Computed values

DD-r2SCAN predicts that a complex of an interstitial hydrogen atom and a substitutional boron impurity in cubic diamond (C) (net magnetization 0 μB (q = 0), 1 μB (q = -1)) (remark: the pair isn't bound at some charges) has a mass-weighted displacement ΔQ between the charge states (0/-1) of 2.48 amu^½ Å and a largest displacement of an atom between the charge states (0/-1) of 1.18 Å.

HSE gives Cl on O's site in alpha-Al2O3 (R-3c) (net spin 1 μB at charge 0 and 0 μB at charge -1) (remark: one charge is never the lowest (negative U)) a mass-weighted displacement ΔQ between the charge states (0/-1) of 1.94 amu^½ Å and a largest displacement of an atom between the charge states (0/-1) of 0.21 Å.

HSE predicts that a complex of a nitrogen vacancy defect and a substitutional phosphorus impurity at the nitrogen site in GaN (net magnetization 1 μB (q = +2), 0 μB (q = +1)) (remark: one charge is never the lowest (negative U)) has a mass-weighted displacement ΔQ between the charge states (+2/+1) of 3.30 amu^½ Å and a largest displacement of an atom between the charge states (+2/+1) of 0.23 Å.

r²SCAN predicts that a substitutional zinc impurity at the hafnium site in HfO4Si (I4_1/amd) (net magnetization 1 μB (q = -1), 0 μB (q = -2)) (remark: one charge is never the lowest (negative U); less sure for a partly filled level) has a mass-weighted displacement ΔQ between the charge states (-1/-2) of 1.57 amu^½ Å and a largest displacement of an atom between the charge states (-1/-2) of 0.11 Å.

r²SCAN gives a substitutional copper impurity at the gallium site in AsGa (net magnetization 2 μB (q = 0), 1 μB (q = -1)) (remark: depends on the cell's size) a mass-weighted displacement ΔQ between the charge states (0/-1) of 1.38 amu^½ Å and a largest displacement of an atom between the charge states (0/-1) of 0.05 Å.

HISS gives a substitutional zinc impurity at the tin site in rutile O2Sn (net magnetization 1 μB (q = -1), 0 μB (q = -2)) a mass-weighted displacement ΔQ between the charge states (-1/-2) of 3.41 amu^½ Å and a largest displacement of an atom between the charge states (-1/-2) of 0.18 Å.

r²SCAN predicts that a complex of an interstitial hydrogen atom and a substitutional calcium impurity at the hafnium site in m-HfO2 (overall spin moment 1 μB when the defect charge is -2, 0 μB when it is -3, metastable arrangement when it is -2) (remark: one charge is never the lowest (negative U); the pair isn't bound at some charges) has a mass-weighted displacement ΔQ between the charge states (-2/-3) of 4.20 amu^½ Å and a largest displacement of an atom between the charge states (-2/-3) of 0.53 Å.

HISS gives a complex of a silicon vacancy defect and a substitutional aluminum impurity at the silicon site in 4H-CSi (P6_3mc) (first defect on the hexagonal (h) and second on the cubic (k) Si site, net magnetic moment 3 μB when the charge is -2 and 2 μB when it is -3) (remark: the spin is unsure; the pair isn't bound at some charges) a mass-weighted displacement ΔQ between the charge states (-2/-3) of 0.82 amu^½ Å and a largest displacement of an atom between the charge states (-2/-3) of 0.06 Å.

HSE gives a complex of an oxygen vacancy defect and a substitutional carbon impurity at the oxygen site in monoclinic Ga2O3 (on O bonded to 4 Ga at 2.01 Å on average and O bonded to 3 Ga at 1.87 Å on average, magnetization 1 μB per cell at charge -1 and 0 μB per cell at charge -2, not the lowest-energy form at charge -1) (remark: one charge is never the lowest (negative U)) a mass-weighted displacement ΔQ between the charge states (-1/-2) of 2.37 amu^½ Å and a largest displacement of an atom between the charge states (-1/-2) of 0.15 Å.

HSE gives a substitutional iridium impurity at the indium site in bixbyite In2O3 (on In bonded to 6 O at 2.18 Å on average, magnetization 1 μB per cell at charge +1 and 0 μB per cell at charge 0) a mass-weighted displacement ΔQ between the charge states (+1/0) of 1.37 amu^½ Å and a largest displacement of an atom between the charge states (+1/0) of 0.09 Å.

DD-r2SCAN predicts that a complex of a substitutional antimony impurity and a substitutional bismuth impurity in Si (net magnetization 1 μB (q = +1), 0 μB (q = 0)) (remark: it has rearranged away from the named sites; the pair isn't bound at some charges) has a mass-weighted displacement ΔQ between the charge states (+1/0) of 10.30 amu^½ Å and a largest displacement of an atom between the charge states (+1/0) of 0.73 Å.

HSE predicts that a complex of an interstitial fluorine atom and a substitutional lithium impurity at the zinc site in GaInO4Zn (P2/m) (ordered-cation model, N↑ − N↓ equivalent to 2 μB at q = 0 and 1 μB at q = -1) (remark: the same atoms are lower as another defect) has a mass-weighted displacement ΔQ between the charge states (0/-1) of 3.68 amu^½ Å and a largest displacement of an atom between the charge states (0/-1) of 0.23 Å.

HSE gives a complex of an aluminum vacancy defect and a substitutional scandium impurity at the aluminum site in AlN (net magnetization 2 μB (q = -1), 1 μB (q = -2)) a mass-weighted displacement ΔQ between the charge states (-1/-2) of 1.32 amu^½ Å and a largest displacement of an atom between the charge states (-1/-2) of 0.17 Å.

DD-r2SCAN predicts that a complex of an interstitial oxygen atom and a germanium vacancy defect in zinc-blende GeSi (chemically ordered alloy, total spin moment of 1 μ_B in the -1 charge state and 0 μ_B in the -2 charge state) (remark: the same atoms are lower as another defect) has a mass-weighted displacement ΔQ between the charge states (-1/-2) of 2.38 amu^½ Å and a largest displacement of an atom between the charge states (-1/-2) of 0.13 Å.

HISS gives a substitutional rhodium impurity at the hafnium site in HfO4Zr (Pc) (overall spin moment 1 μB when the defect charge is -2, 0 μB when it is -3, metastable arrangement when it is -3) a mass-weighted displacement ΔQ between the charge states (-2/-3) of 4.09 amu^½ Å and a largest displacement of an atom between the charge states (-2/-3) of 0.63 Å.